We ran r2SCAN+rVV10 on P63/mmc Ta2GaC(0001) on C2/m Ni3Sn4(100) and found that its shortest distance across is 2.41 Å. We ran r2SCAN+rVV10 on orthorhombic Ca2Sn(100) with a cubic HfRu(110) overlayer and found that its shortest distance across is 2.56 Å and its interface dipole is 2.03 eV. When tetragonal MgF2(100) with a cubic YPd3(100) overlayer is calculated with r2SCAN+rVV10, the shortest distance across is 2.26 Å and the interface dipole is -0.22 eV. We ran r2SCAN+rVV10 on Pm-3m LaZn(110) on C2/c Ta2O5(100) and found that its shortest distance across is 2.42 Å and its interface dipole is -1.39 eV. When tetragonal GeO2(110) with a cubic FeCo(110) overlayer is calculated with r2SCAN+rVV10, the shortest distance across is 1.95 Å and the interface dipole is -1.32 eV. When Pm-3m MgAu(100) on P42/mnm RuIn3(100) is calculated with r2SCAN+rVV10, the shortest distance across is 2.71 Å and the interface dipole is 0.65 eV. We ran r2SCAN+rVV10 on monoclinic CaGa4O7(110) with a tetragonal Zr5Te4(110) overlayer and found that its shortest distance across is 2.02 Å and its interface dipole is -0.34 eV. When triclinic CaGe2O5(100) with a hexagonal HfB2(11-20) overlayer is calculated with r2SCAN+rVV10, the shortest distance across is 1.41 Å and the interface dipole is -0.66 eV. When Pnma PtSi(100) on I4/mcm TlInTe2(110) is calculated with r2SCAN+rVV10, the shortest distance across is 2.59 Å and the interface dipole is 1.02 eV. We ran r2SCAN+rVV10 on orthorhombic LaAsTe(001) with an orthorhombic YGe3(010) overlayer and found that its shortest distance across is 2.89 Å and its interface dipole is -1.06 eV. We ran r2SCAN+rVV10 on tetragonal ZnP2(001) with an orthorhombic MoP2(010) overlayer and found that its shortest distance across is 2.29 Å and its interface dipole is 0.32 eV. When P4/nmm ZrSiSe(001) on R-3m Bi2Se3(0001) is calculated with r2SCAN+rVV10, the shortest distance across is 3.54 Å and the interface dipole is -0.06 eV. We ran r2SCAN+rVV10 on hexagonal MoSe2(0001) with a cubic ScB12(111) overlayer and found that its shortest distance across is 2.08 Å and its interface dipole is 0.26 eV. We ran r2SCAN+rVV10 on trigonal CaZn2P2(0001) with a face-centered cubic Pd(111) overlayer and found that its shortest distance across is 2.41 Å and its interface dipole is 1.25 eV. We ran r2SCAN+rVV10 on P63/mmc Ta2AlC(0001) on Fd-3m MgIn2S4(100) and found that its shortest distance across is 2.41 Å. We ran r2SCAN+rVV10 on cubic CsH(100) with a monoclinic CuAl(001) overlayer and found that its shortest distance across is 1.62 Å and its interface dipole is 3.20 eV. When monoclinic B4C(010) with a hexagonal V2AlC(0001) overlayer is calculated with r2SCAN+rVV10, the shortest distance across is 2.03 Å and the interface dipole is 0.38 eV. When orthorhombic SrCO3(001) with a cubic RuAl(100) overlayer is calculated with r2SCAN+rVV10, the shortest distance across is 2.15 Å and the interface dipole is 2.94 eV. We ran r2SCAN+rVV10 on P21/m Ta2Se3(10-1) on F-43m InSb(100) and found that its shortest distance across is 2.90 Å and its interface dipole is 0.14 eV. When Pm-3m Ni3Ge(110) on Pnma GeSe(100) is calculated with r2SCAN+rVV10, the shortest distance across is 2.24 Å and the interface dipole is 0.49 eV. When Pnma TiB(101) on Cmc21 Rb2S3(110) is calculated with r2SCAN+rVV10, the shortest distance across is 2.01 Å and the interface dipole is 0.15 eV. We ran r2SCAN+rVV10 on tetragonal CdAs2(110) with a hexagonal Hf(10-11) overlayer and found that its shortest distance across is 2.58 Å and its interface dipole is 0.33 eV. We ran r2SCAN+rVV10 on orthorhombic Ba2ZnBi2(010) with a cubic Sc3InN(100) overlayer and found that its shortest distance across is 2.99 Å and its interface dipole is 0.76 eV. We ran r2SCAN+rVV10 on tetragonal AgIn5Se8(001) with a D03 Fe3Si(110) overlayer and found that its shortest distance across is 2.30 Å and its interface dipole is -0.52 eV. When tetragonal Ba3SiO5(112) with a WC-type ZrTe(10-11) overlayer is calculated with r2SCAN+rVV10, the shortest distance across is 2.05 Å and the interface dipole is 1.89 eV. We ran r2SCAN+rVV10 on rhombohedral CuGaO2(01-12) with a cubic LaS(100) overlayer and found that its shortest distance across is 2.43 Å and its interface dipole is -2.32 eV. When trigonal MgO2H2(0001) with a hexagonal La(0001) overlayer is calculated with r2SCAN+rVV10, the shortest distance across is 2.53 Å and the interface dipole is 3.09 eV. We ran r2SCAN+rVV10 on cubic ZnSe(110) with a monoclinic Ta2Te3(20-1) overlayer and found that its shortest distance across is 3.51 Å and its interface dipole is -0.07 eV. When palmierite-type Ba3P2O8(0001) with a cubic CoSi2(111) overlayer is calculated with r2SCAN+rVV10, the shortest distance across is 3.34 Å and the interface dipole is 0.98 eV. We ran r2SCAN+rVV10 on Pm-3m VTc(111) on Pnma GeS(100) and found that its shortest distance across is 2.37 Å and its interface dipole is -0.22 eV. We ran r2SCAN+rVV10 on triclinic HfZrO4(001) [baddeleyite (001)] with a fcc Cu(100) overlayer and found that its shortest distance across is 2.02 Å and its interface dipole is 0.29 eV. We ran r2SCAN+rVV10 on Cmcm TiSi2(010) on P4/nmm Ba2OTe(001) and found that its shortest distance across is 2.84 Å and its interface dipole is 1.34 eV.